Calculated properties

We ran HSE06 on r2SCAN+rVV10 geometries on a 5-layer stack of WS2 in AbA BcB AbA BaB AcA stacking (sites lettered from the bottom, anions in capitals) (remark: not checked against measurements) and found that its computed band-gap energy is 1.70 eV.
We ran r2SCAN+rVV10 on Hf0.5Zr0.5O2:Bi (Pca2₁, 18.8% cation-site substitution, 4.69% of O sites vacant for charge balance) (relaxed lattice parameters and positions (zero stress), one Hf13Zr13Bi6O61 SQS, no configurational averaging) (remark: not checked against measurements) and found that its computed band-gap energy (counting any defect levels) is 3.15 eV.
When the tetragonal (P42/nmc) phase of Hf0.5Zr0.5O2 doped with Al on 6.25% of cation sites, with 1.56% of the O sites vacant for charge compensation (-1% biaxial strain relative to the polar phase's (111) plane, lowest-energy orientation for this phase, one Hf15Zr15Al2O63 SQS cell) is calculated with r2SCAN+rVV10 (remark: not checked against measurements; the tetragonal cell is distorted, and is tetragonal only on average), the computed band-gap energy (counting any defect levels) is 4.54 eV.
We ran DFT-PBEsol on ZrO2 in the tetragonal P42/nmc phase with 6.25% titanium substitution on the cation sublattice (-2% biaxial strain relative to the polar phase's (111) plane, lowest-energy orientation for this phase, one Zr30Ti2O64 SQS cell) (remark: not checked against measurements) and found that its computed band-gap energy (counting any defect levels) is 3.44 eV.
We ran HSE06 on r2SCAN+rVV10 geometries on wurtzite GaN containing 33.3 at.% scandium relative to total cations ((0001) film under +2% biaxial strain, one quasirandom Ga32Sc16N48 supercell, lowest of the unconstrained polarization-reversal paths found, 48 f.u. reversed) and found that its computed band-gap energy (at the transition state) is 3.16 eV.
When wurtzite AlN containing 41.7 at.% scandium relative to total cations ((0001) film under 0% biaxial strain, one quasirandom Al28Sc20N48 supercell, lowest of the unconstrained polarization-reversal paths found, 48 f.u. reversed) is calculated with HSE06 on r2SCAN+rVV10 geometries, the computed band-gap energy (at the transition state) is 3.96 eV.
We ran DFT-HSE06 on monoclinic (P21/c) ZrO2 with Y on 3.12% of the cation sites and Nb on 3.12% of the cation sites (stress-free, one quasi-random Zr30YNbO64 cell) (remark: not checked against measurements) and found that its computed band-gap energy (counting any defect levels) is 4.63 eV.
We ran HSE06 on r2SCAN+rVV10 geometries on Al/Nb co-doped tetragonal HfO2 (P42/nmc) with 6.25% Al and 6.25% Nb on the cation sites (+2% biaxial strain relative to the polar phase's (001) plane, lowest-energy orientation for this phase, one Hf28Al2Nb2O64 SQS cell) (remark: not checked against measurements; the tetragonal cell is distorted, and is tetragonal only on average) and found that its computed band-gap energy (counting any defect levels) is 4.90 eV.
When Hf0.5Zr0.5O2:Ba (Pca2₁, 3.12% cation-site substitution, 1.56% of O sites vacant for charge balance) ((111)-oriented film at -3% biaxial strain, single Zr16Hf15BaO63 special quasirandom structure) is calculated with HSE06 on r2SCAN+rVV10 geometries (remark: not checked against measurements), the computed band-gap energy (counting any defect levels) is 5.39 eV.
We ran HSE06 on r2SCAN+rVV10 geometries on rock salt AlN with Er on 8.33% of the cation sites (stress-free, one quasi-random Al44Er4N48 cell) (remark: this method missed its lab check; 4f levels left out) and found that its computed band-gap energy (counting any defect levels) is 4.15 eV.
When the tetragonal (P42/nmc) phase of HfO2 doped with Ba on 3.12% of cation sites, with 1.56% of the O sites vacant for charge compensation (-2% biaxial strain relative to the polar phase's (111) plane, lowest-energy orientation for this phase, one Hf31BaO63 SQS cell) is calculated with DFT-r2SCAN (remark: not checked against measurements; the tetragonal cell is distorted, and is tetragonal only on average), the computed band-gap energy (counting any defect levels) is 4.68 eV.
We ran r2SCAN+rVV10 on the 180° ferroelectric domain wall on (110) in tetragonal BaTiO3 (equibiaxial strain of -2.5% transverse to the polar axis) (remark: not checked against measurements) and found that its computed band-gap energy (of a single domain, on the supercell's k-mesh) is 2.35 eV, its computed band-gap energy (with the walls, on the supercell's k-mesh) is 2.33 eV, its VBM position relative to the single-domain VBM is 0.00 eV and its conduction band offset relative to a single domain is -0.01 eV.